Calculated properties

Compound & Symmetry & Functional & Formation energy [eV/atom] \\
\hline
Na$_2$GeO$_3$ & Cmc2$_1$ & SevenNet-l3i5 (machine-learned potential) & -1.80 \\